Computed values

r²SCAN+rVV10 predicts that the reaction GeH4(g) → GeH3* + H* (dissociative adsorption) at two neighbouring rebonded atoms at a step's foot (bare Ge and bare Ge) on stepped silicon (001)-(2×1) surface, rebonded SB edge structure, all other surface sites capped by H (4.73 nm² cell) has a bond distance of the new Ge-Ge bond in the product state of 2.42 angstrom and an interatomic distance of the newly created H-Ge bond in the reaction product of 1.54 angstrom.